Calculated properties

| formula | symmetry | method | remark | B/G ratio | longitudinal sound velocity [km/s] | transverse speed of sound [km/s] | average sound velocity [km/s] | Debye characteristic temperature [K] | lower limit of lattice thermal conductivity [W/m·K] |
|---|---|---|---|---|---|---|---|---|---|
| Rh3Zn7 | C2/m | r²SCAN | metallic, and in good metals electrons carry most of the heat | 2.55 | 4.98 | 2.53 | 2.83 | 354 | 0.98 |
| FeSrF6 | P-1 | r2SCAN+U | - | 2.03 | 3.42 | 1.86 | 2.08 | 266 | 0.73 |
| SmCrGe3 | P63/mmc | r²SCAN | metallic, and in good metals electrons carry most of the heat | 1.65 | 4.55 | 2.63 | 2.92 | 327 | 0.77 |
| MgLa2P2 | P4/mbm | r²SCAN | metallic, and in good metals electrons carry most of the heat | 1.57 | 5.11 | 3.00 | 3.32 | 341 | 0.73 |
| Fe2YGeP | I4mm | r²SCAN | metallic, and in good metals electrons carry most of the heat | 1.99 | 5.63 | 3.09 | 3.44 | 410 | 1.1 |
| full-Heusler TiRu2Si | - | r²SCAN | - | 1.79 | 7.30 | 4.13 | 4.60 | 579 | 1.5 |
| Sc4PdAu2Ga | R-3m | r²SCAN | metallic, and in good metals electrons carry most of the heat | 2.73 | 4.44 | 2.20 | 2.47 | 276 | 0.69 |
| VMg2F6 | P42/mnm | r2SCAN+U | - | 2.31 | 6.94 | 3.63 | 4.06 | 538 | 1.6 |
| Zn4Cu2Ca | I4/mmm | r²SCAN | metallic, and in good metals electrons carry most of the heat | 2.04 | 4.67 | 2.54 | 2.84 | 341 | 0.88 |
| CuZn2P2O8 | P-1 | r²SCAN | - | 2.13 | 5.97 | 3.21 | 3.58 | 479 | 1.4 |
| Ca2NiN2 | C2/m | r²SCAN | - | 2.11 | 6.03 | 3.25 | 3.62 | 437 | 1.1 |
| Zn5Ni5Sr2 | Pmmm | r²SCAN | metallic, and in good metals electrons carry most of the heat | 1.98 | 4.83 | 2.65 | 2.95 | 351 | 0.90 |
| RhIrZn2 | Cm | r²SCAN | metallic, and in good metals electrons carry most of the heat | 2.59 | 4.86 | 2.45 | 2.75 | 342 | 0.95 |
| In5AgSr6 | Cmmm | r²SCAN | metallic, and in good metals electrons carry most of the heat | 1.83 | 3.23 | 1.82 | 2.02 | 188 | 0.37 |
| ZrCu2TeSe2 | C2/m | r²SCAN | - | 2.01 | 3.44 | 1.88 | 2.10 | 218 | 0.49 |
| Cu2ThP2 | P-3m1 | r²SCAN | - | 2.72 | 4.75 | 2.36 | 2.65 | 300 | 0.76 |